Q: What does r²SCANh give for Zr2SnO5 (P21/c)?
A: The computed electronic band gap is 3.17 eV.

Task: estimate the r²SCAN+rVV10 result for the (110) surface of CsBi2CuSe4 (Cmc21) (remark: perhaps lowered by a distortion).
Answer: γ_surf 0.38 J m-2

Q: What does r²SCAN+rVV10 give for the ordered Mg₀.₈Zn₀.₂O (151) surface (C2/m)?
A: The γ_surf is 1.22 J m-2.

Task: estimate the a learned potential, on slabs that it relaxed and DFT didn't result for PrZnAsO (P4/nmm).
Answer: area-weighted surface energy of the Wulff shape (MLIP-relaxed slabs, no DFT relaxation) 0.88 J m-2, surface area share of the dominant form in the equilibrium morphology (slabs relaxed by ML potential, not DFT) 97 %, flatness of the Wulff polyhedron based on surface slabs relaxed only with a machine-learned force field 1.25, elongation of the Wulff polyhedron based on surface slabs relaxed by a machine-learned force field instead of DFT 1 and Wulff particle sphericity Ψ (surface slabs relaxed by a machine-learning force field, not DFT) 0.85